Computed values

BaS in No. 186; r2SCAN (remark: doubtful: the cell is unstable against strain in DFT); elastic stiffness c11 35.63 GPa; elastic stiffness c12 55.32 GPa; elastic stiffness c13 7.09 GPa; elastic stiffness c33 45.58 GPa; elastic stiffness c44 10.16 GPa
Co3Pt2Fe3 in No. 166; MACE-MPA-0 (machine-learned potential); elastic stiffness c11 317.2 GPa; elastic stiffness c12 169.1 GPa; elastic stiffness c13 128.2 GPa; elastic stiffness c33 373.3 GPa; elastic stiffness c44 13.54 GPa
In3Al3N2As4 in No. 156; MACE-MPA-0 (machine-learned potential); elastic stiffness c11 -8.17 GPa; elastic stiffness c12 155.0 GPa; elastic stiffness c13 55.20 GPa; elastic stiffness c33 152.2 GPa; elastic stiffness c44 16.76 GPa
AgBSe2 in No. 122; r2SCAN (remark: doubtful: the cell is unstable against strain in DFT); elastic stiffness c11 123.7 GPa; elastic stiffness c12 67.38 GPa; elastic stiffness c13 67.62 GPa; elastic stiffness c33 86.23 GPa; elastic stiffness c44 -4.99 GPa
Mo3Co2Ni in No. 187, on the lattice of Mo3Ru2Ni; PET-OMat-S (machine-learned potential); elastic stiffness c11 199.2 GPa; elastic stiffness c12 203.3 GPa; elastic stiffness c13 106.1 GPa; elastic stiffness c33 215.1 GPa; elastic stiffness c44 58.63 GPa
Pb2SnHgTe4 in R-3m; SevenNet-0 (machine-learned potential); elastic stiffness c11 32.41 GPa; elastic stiffness c12 53.07 GPa; elastic stiffness c13 28.48 GPa; elastic stiffness c33 50.76 GPa; elastic stiffness c44 -28.12 GPa
Ti3Cr2C2N3 in No. 160; MACE-MPA-0 (machine-learned potential); elastic stiffness c11 427.4 GPa; elastic stiffness c12 152.1 GPa; elastic stiffness c13 139.8 GPa; elastic stiffness c33 341.1 GPa; elastic stiffness c44 -271.0 GPa
Ga4B3N6As in No. 160; PET-OMat-S (machine-learned potential); elastic stiffness c11 74.80 GPa; elastic stiffness c12 336.2 GPa; elastic stiffness c13 92.56 GPa; elastic stiffness c33 421.6 GPa; elastic stiffness c44 -4.55 GPa
CsVI6 in No. 216; PET-OMat-S (machine-learned potential); elastic stiffness c11 4.94 GPa; elastic stiffness c12 4.38 GPa; elastic stiffness c44 -4.64 GPa
ZrWGe in P4/nmm; MACE-MPA-0 (machine-learned potential); elastic stiffness c11 241.6 GPa; elastic stiffness c12 247.4 GPa; elastic stiffness c13 70.47 GPa; elastic stiffness c33 303.3 GPa; elastic stiffness c44 82.31 GPa
Pt6Se in No. 166; SevenNet-0 (machine-learned potential); elastic stiffness c11 152.5 GPa; elastic stiffness c12 270.6 GPa; elastic stiffness c13 141.3 GPa; elastic stiffness c33 185.5 GPa; elastic stiffness c44 -24.07 GPa
Nb2TiWC4 in No. 156; MACE-MPA-0 (machine-learned potential) (remark: doubtful: the cell is unstable against strain in DFT); elastic stiffness c11 278.9 GPa; elastic stiffness c12 318.3 GPa; elastic stiffness c13 114.8 GPa; elastic stiffness c33 288.1 GPa; elastic stiffness c44 69.08 GPa
Ag5In2Sn in No. 139; PET-OMat-S (machine-learned potential); elastic stiffness c11 52.82 GPa; elastic stiffness c12 62.56 GPa; elastic stiffness c13 53.70 GPa; elastic stiffness c33 92.43 GPa; elastic stiffness c44 21.97 GPa
LaY2O4I in No. 123, on the lattice of LaBi2O4I; MACE-MPA-0 (machine-learned potential); elastic stiffness c11 154.1 GPa; elastic stiffness c12 45.45 GPa; elastic stiffness c13 6.69 GPa; elastic stiffness c33 53.47 GPa; elastic stiffness c44 -13.31 GPa
LaGa2Si2 in P-3m1, on the lattice of LaAl2Si2; SevenNet-0 (machine-learned potential); elastic stiffness c11 85.29 GPa; elastic stiffness c12 46.03 GPa; elastic stiffness c13 53.62 GPa; elastic stiffness c33 82.91 GPa; elastic stiffness c44 -19.12 GPa
NaCrTe2 in No. 166; PBEsol (remark: doubtful: the cell is unstable against strain in DFT); elastic stiffness c11 45.72 GPa; elastic stiffness c12 18.68 GPa; elastic stiffness c13 22.79 GPa; elastic stiffness c33 90.24 GPa; elastic stiffness c44 -10.42 GPa
CBrN in I4mm; PET-MAD-S 1.6+D3(BJ) (machine-learned potential); elastic stiffness c11 4.97 GPa; elastic stiffness c12 6.03 GPa; elastic stiffness c13 1.04 GPa; elastic stiffness c33 78.33 GPa; elastic stiffness c44 -2.05 GPa
COSe in No. 160, on the lattice of COS; MACE-MPA-0+D3(BJ) (machine-learned potential); elastic stiffness c11 15.38 GPa; elastic stiffness c12 12.45 GPa; elastic stiffness c13 6.47 GPa; elastic stiffness c33 27.39 GPa; elastic stiffness c44 -0.22 GPa
Ti6N6TeS2 in P-31m, on the lattice of Zr6N6TeS2; r2SCAN; elastic stiffness c11 98.73 GPa; elastic stiffness c12 31.60 GPa; elastic stiffness c13 24.25 GPa; elastic stiffness c33 87.18 GPa; elastic stiffness c44 -45.25 GPa
Ca2Lu2O5 in No. 123; HSE06 (remark: doubtful: the cell is unstable against strain in DFT); elastic stiffness c11 151.6 GPa; elastic stiffness c12 165.8 GPa; elastic stiffness c13 65.69 GPa; elastic stiffness c33 147.1 GPa; elastic stiffness c44 16.24 GPa
MoNi2Si2 in No. 139; SevenNet-l3i5 (machine-learned potential); elastic stiffness c11 182.5 GPa; elastic stiffness c12 291.5 GPa; elastic stiffness c13 204.3 GPa; elastic stiffness c33 366.4 GPa; elastic stiffness c44 27.26 GPa
USn in Pm-3m; PBEsol (remark: doubtful: the cell is unstable against strain in DFT); elastic stiffness c11 54.62 GPa; elastic stiffness c12 105.1 GPa; elastic stiffness c44 47.68 GPa
BaAgZn6 in No. 123; PET-OMat-S (machine-learned potential) (remark: doubtful: the cell is unstable against strain in DFT); elastic stiffness c11 72.89 GPa; elastic stiffness c12 19.26 GPa; elastic stiffness c13 38.24 GPa; elastic stiffness c33 60.00 GPa; elastic stiffness c44 0.22 GPa
Tl2MnF4 in No. 139; PBEsol (remark: doubtful: the cell is unstable against strain in DFT); elastic stiffness c11 81.14 GPa; elastic stiffness c12 33.58 GPa; elastic stiffness c13 37.99 GPa; elastic stiffness c33 79.94 GPa; elastic stiffness c44 -1.53 GPa
Zn3CrO6 in No. 146; MACE-MPA-0 (machine-learned potential); elastic stiffness c11 194.1 GPa; elastic stiffness c12 123.4 GPa; elastic stiffness c13 85.40 GPa; elastic stiffness c33 193.8 GPa; elastic stiffness c44 15.51 GPa
IrNi3Si2 in P-6m2; PET-OMat-S (machine-learned potential); elastic stiffness c11 242.7 GPa; elastic stiffness c12 319.3 GPa; elastic stiffness c13 134.4 GPa; elastic stiffness c33 279.9 GPa; elastic stiffness c44 21.86 GPa
YAuTe2 in No. 164; PET-OMat-S+D3(BJ) (machine-learned potential) (remark: doubtful: the cell is unstable against strain in DFT); elastic stiffness c11 80.30 GPa; elastic stiffness c12 47.50 GPa; elastic stiffness c13 51.85 GPa; elastic stiffness c33 97.00 GPa; elastic stiffness c44 5.56 GPa
NaCl in No. 160, on the lattice of AgCl; PBEsol; elastic stiffness c11 31.72 GPa; elastic stiffness c12 35.65 GPa; elastic stiffness c13 34.41 GPa; elastic stiffness c33 27.07 GPa; elastic stiffness c44 -0.78 GPa
Lu2C in No. 166; CHGNet 0.3.0 (machine-learned potential); elastic stiffness c11 91.23 GPa; elastic stiffness c12 39.61 GPa; elastic stiffness c13 15.92 GPa; elastic stiffness c33 32.31 GPa; elastic stiffness c44 -1.56 GPa
Zn3MgO in No. 221; MACE-MPA-0 (machine-learned potential); elastic stiffness c11 307.8 GPa; elastic stiffness c12 39.67 GPa; elastic stiffness c44 -35.95 GPa
Pb2I3Br in P-3m1; PET-MAD-S 1.6 (machine-learned potential); elastic stiffness c11 -109.7 GPa; elastic stiffness c12 190.8 GPa; elastic stiffness c13 6.94 GPa; elastic stiffness c33 29.70 GPa; elastic stiffness c44 -3.41 GPa
LaNbS4 in I41/a; r2SCAN (remark: doubtful: the cell is unstable against strain in DFT); elastic stiffness c11 94.95 GPa; elastic stiffness c12 53.07 GPa; elastic stiffness c13 45.51 GPa; elastic stiffness c33 81.22 GPa; elastic stiffness c44 15.25 GPa